Formula; Symmetry; System; Method; Remark; Result
trigonal Mg2GeS4; P-3m1; -; GGA-PBEsol; -; "hole effective mass (harmonic mean over directions) 2.108 m₀; arithmetic mean of the Voigt and Reuss shear moduli 26.43 GPa; aggregate Young's modulus Y (VRH) 68.31 GPa; elastic tensor component C11 79.09 GPa; elastic tensor component C12 39.40 GPa"
monoclinic Mg2Ta3O8; C2/m; -; MACE-MPA-0 (machine-learned potential); -; V/N 11.8 Å^3/atom
tetragonal Ca2Cu5Al2; P4/mmm; -; DFT-LDA; without LO-TO splitting; highest Γ-point phonon frequency 355 cm⁻¹
CaSn2Zn3O6; P4mm; -; r2SCAN+D3(BJ); -; density of electronic states g(E) within roughly 0.4 eV on either side of the Fermi level 0.029 states/eV per atom
Sr4CaSnS6; C2/m; -; WC; doubtful; hole effective mass (harmonic mean over directions) 2.242 m₀
tetragonal Hf2GeSiO8; I-4; -; DFT-LDA; doubtful: it includes the strain energy of another functional's geometry; ΔEf -3.22 eV/atom
Pd6Si; P4/mmm; -; r2SCAN+SOC; -; calculated Eg 0.00 eV
HfSn2S6; -; two-dimensional crystal, both in-plane lattice constants changed by +2.4%; r2SCAN meta-GGA; doubtful; hole effective mass (harmonic mean over directions) 0.428 m₀